Simulation summary

Within r²SCAN shifted to the HSE06 gap, monoclinic GdCrOS₂ (C2/m, #12) is found to have a calculated absorption onset energy minus bandgap of 0.96 eV, a direct-transition absorption onset at α = 10 × 10⁴ cm⁻¹ of 2.54 eV, an α_dir(589 nm) of 0.077 per μm and a maximum theoretical PV efficiency for a 0.5-micrometer-thick absorber (direct absorption only) of 8.9 %.